Simulation summary

formula & system & functional & remark & result \\
\hline
α-cristobalite SiO2(101) with 4.9 single silanols per nm² & reaction O-HfCl3* + H2 → O-HfHCl2* + HCl (co-reactant's ligand exchange; following O-H* + HfCl4 → O-HfCl3* + HCl; the grafted Hf is bonded to one O and one OH of the surface), 1.63 nm² cell & transition-state theory on rev-vdW-DF2//r2SCAN+rVV10 & r2SCAN+rVV10 missed its lab check on barriers; the products lie above the transition state & log10(rate/s⁻¹) per free site from the gas at 1 Torr, 100 °C -17.8; log10(rate/s⁻¹) per free site from the gas at 1 Torr, 200 °C -13.4; log10(rate/s⁻¹) per free site from the gas at 1 Torr, 300 °C -10.5; log10(rate/s⁻¹) per free site from the gas at 1 Torr, 400 °C -8.4 \\
Si(111), with one H on each top Si atom & etch step H2O2(g) → H2O (near the surface, with no covalent bond to it) + O (on its neighbour Si and the site's own Si), with the surface's Si-Si (the named bond) parted (the first reaction of H2O2 near the Si-Si back bond of (*Si)3SiF), 1.15 nm² cell & transition-state theory on RPBE//r2SCAN+rVV10 & r2SCAN+rVV10 missed its lab check on barriers; another bond may react more easily & log10(rate/s⁻¹) per free site, from the gas at 1 Torr and 25 °C -14.6; log10(rate/s⁻¹) per free site, from the gas at 1 Torr and 250 °C -7.6; log10(rate/s⁻¹) per free site, from the gas at 1 Torr and 600 °C -3.7 \\
otherwise hydrogen-terminated Si(110) surface & reaction AsH3(g) → AsH2* + H* (dissociative adsorption; AsH2 goes to the Si atom and H to the Ge atom) at two bonded surface atoms (bare Si and bare Ge), 1.25 nm² cell & transition-state theory on RPBE//r2SCAN+rVV10 & r2SCAN+rVV10 missed its lab check on barriers & log10(rate/s⁻¹) per free site from the gas at 1 Torr, 400 °C -1.0; log10(rate/s⁻¹) per free site from the gas at 1 Torr, 600 °C -0.2; log10(rate/s⁻¹) per free site from the gas at 1 Torr, 800 °C 0.4; log10(rate/s⁻¹) per free site from the gas at 1 Torr, 1000 °C 0.8 \\
AlN(10-10) with all top-layer Al and N atoms singly terminated by NH2 and H, respectively & etch step *Al + *NH2 + HF(g) → *Al-F + NH3(g) (HF turning NH2 into NH3), 0.93 nm² cell & transition-state theory on r2SCAN+rVV10 & not checked against measurements; a higher saddle may lie on the way; the saddle covers only a later part of the step & log10(r/s⁻¹) for barrier crossing per vacant site from the gas at 1 Torr and 600 °C 4.4; log10 rate constant for passage from the start of the path through the transition state (s⁻¹, T = 25 °C) 1.9; log10 rate constant for passage from the start of the path through the transition state (s⁻¹, T = 250 °C) 6.5; log10 rate constant for passage from the start of the path through the transition state (s⁻¹, T = 600 °C) 9.0 \\
tetragonal SrTiO3(001) exposing a bare SrO surface plane & etch step CH3F(g) → CH3 (on 1 O) + F (on 2 Sr) (CH3F breaking its C-F bond), 1.21 nm² cell & transition-state theory on r2SCAN+rVV10 & not checked against measurements & log10(rate/s⁻¹) per free site, from the gas at 1 Torr and 25 °C -21.9; log10(rate/s⁻¹) per free site, from the gas at 1 Torr and 250 °C -11.5; log10(rate/s⁻¹) per free site, from the gas at 1 Torr and 600 °C -5.7; log10 k_ads→TS (s⁻¹) at 25 °C, adsorbed state as reactant -18.5; log10 k_ads→TS (s⁻¹) at 250 °C, adsorbed state as reactant -5.4; log10 k_ads→TS (s⁻¹) at 600 °C, adsorbed state as reactant 1.7 \\
(0001) face of beta-Si3N4 carrying 6.0 NH2 and 6.0 NH groups per square nanometer & etch step (*N)2(*NH)Si(OH) + HF(g) → (*N)2(*NH)SiF + H2O(g) (HF replacing OH), 1.50 nm² cell & transition-state theory on r2SCAN+rVV10 & this method missed its lab check on barriers & log10(r/s⁻¹) for barrier crossing per vacant site from the gas at 1 Torr and 250 °C -7.2; log10(r/s⁻¹) for barrier crossing per vacant site from the gas at 1 Torr and 600 °C -3.3; log10 of the elementary-step rate constant in s⁻¹ from the adsorbed state at T = 25 °C -16.3; log10 of the elementary-step rate constant in s⁻¹ from the adsorbed state at T = 250 °C -4.2; log10 of the elementary-step rate constant in s⁻¹ from the adsorbed state at T = 600 °C 2.3 \\
Ge(111), with one H on each top Ge atom & etch step (*Ge)GeF3 + HF(g) → *GeH + GeF4(g) (HF breaking the last Ge-Ge back bond; once the site has reacted with 2 HF), 1.25 nm² cell & transition-state theory on RPBE//r2SCAN+rVV10 & r2SCAN+rVV10 missed its lab check on barriers; a barrierless path may exist; other bonds change too & log10(r/s⁻¹) for barrier crossing per vacant site from the gas at 1 Torr and 25 °C -31.3; log10(r/s⁻¹) for barrier crossing per vacant site from the gas at 1 Torr and 250 °C -16.7; log10(r/s⁻¹) for barrier crossing per vacant site from the gas at 1 Torr and 600 °C -8.8 \\
(110) ZnF2 & ligand transfer F* + SiCl2(CH3)2 → Cl* + SiFCl(CH3)2, which hands Cl to a top Zn atom (originally bonded to 5 F), 1.65 nm² cell & transition-state theory on RPBE//r2SCAN+rVV10 & r2SCAN+rVV10 missed its lab check on barriers & log10(rate/s⁻¹) per free site, from the gas at 1 Torr and 150 °C -12.5; log10(rate/s⁻¹) per free site, from the gas at 1 Torr and 250 °C -10.1; log10(rate/s⁻¹) per free site, from the gas at 1 Torr and 350 °C -8.4 \\
(0001) LaF3 & ligand transfer F* + SiCl4 → Cl* + SiFCl3, which hands Cl to a top La atom (originally bonded to 9 F; already with 1 Cl in place of as many F), 1.33 nm² cell & transition-state theory on RPBE//r2SCAN+rVV10 & r2SCAN+rVV10 missed its lab check on barriers; other bonds change too; the barrier may be largely the molecule's release from another site & log10(rate/s⁻¹) per free site, from the gas at 1 Torr and 150 °C -14.3; log10(rate/s⁻¹) per free site, from the gas at 1 Torr and 250 °C -11.3; log10(rate/s⁻¹) per free site, from the gas at 1 Torr and 350 °C -9.3 \\
4H-SiC(000-1) with single-bilayer steps and hydrogen passivation everywhere but the reaction site & reaction SiHCl3(g) → SiCl3* + H* (dissociative adsorption; SiCl3 goes to the C atom and H to the Si atom) at an atom of a step's edge and a top atom bonded to it (bare Si and bare C), 2.62 nm² cell & transition-state theory on rev-vdW-DF2//r2SCAN+rVV10 & r2SCAN+rVV10 missed its lab check on barriers & log10(rate/s⁻¹) per free site from the gas at 1 Torr, 1100 °C 2.1; log10(rate/s⁻¹) per free site from the gas at 1 Torr, 1350 °C 2.1; log10(rate/s⁻¹) per free site from the gas at 1 Torr, 1600 °C 2.1; log10 k_ads→TS (k in s⁻¹) at 1100 °C 11.4; log10 k_ads→TS (k in s⁻¹) at 1350 °C 11.5 \\
otherwise H-covered Si(001)-2×1, with one Sb atom just under the site & reaction SiHCl3(g) → SiHCl2* + Cl* (dissociative adsorption) at the two atoms of one dimer (bare Si and bare Si), 2.36 nm² cell & transition-state theory on RPBE//r2SCAN+rVV10 & r2SCAN+rVV10 missed its lab check on barriers; a lower path may exist & log10(rate/s⁻¹) per free site from the gas at 1 Torr, 400 °C -3.7; log10(rate/s⁻¹) per free site from the gas at 1 Torr, 600 °C -2.5; log10(rate/s⁻¹) per free site from the gas at 1 Torr, 800 °C -1.6; log10(rate/s⁻¹) per free site from the gas at 1 Torr, 1000 °C -1.1 \\
Si0.75Ge0.25 (001) 2x1, clean, fully strained to Si, in-plane strain −1.0% & reaction PH3(g) → PH2* + H* (dissociative adsorption; PH2 goes to the Si atom and H to the Ge atom) at the two atoms of one dimer (bare Si and bare Ge), 2.36 nm² cell & transition-state theory on r2SCAN+rVV10 & this method missed its lab check on barriers; one random arrangement of the alloy & log10(rate/s⁻¹) per free site from the gas at 1 Torr, 600 °C 4.5; log10(rate/s⁻¹) per free site from the gas at 1 Torr, 800 °C 4.1; log10(rate/s⁻¹) per free site from the gas at 1 Torr, 1000 °C 3.9; log10 k_ads→TS (k in s⁻¹) at 400 °C 6.6; log10 k_ads→TS (k in s⁻¹) at 600 °C 8.0; log10 k_ads→TS (k in s⁻¹) at 800 °C 8.8 \\
hydroxylated monoclinic HfO2(-111), with 2.3 terminal OH and 2.3 bridging OH per nm² & reaction O-Hf(NEtMe)3* + H2O → O-Hf(NEtMe)2(OH)* + HNEtMe (co-reactant's ligand exchange; following O-H* + Hf(NEtMe)4 → O-Hf(NEtMe)3* + HNEtMe; the grafted Hf is bonded to two O of the surface), 1.31 nm² cell & transition-state theory on r2SCAN+rVV10 & this method missed its lab check on barriers; a higher saddle may lie on the way; the barrier may be largely the molecule's release from another site & log10(rate/s⁻¹) per free site from the gas at 1 Torr, 300 °C 2.5; log10(rate/s⁻¹) per free site from the gas at 1 Torr, 400 °C 2.4; log10 k_ads→TS (k in s⁻¹) at 100 °C -2.7; log10 k_ads→TS (k in s⁻¹) at 200 °C 0.6; log10 k_ads→TS (k in s⁻¹) at 300 °C 2.7; log10 k_ads→TS (k in s⁻¹) at 400 °C 4.2 \\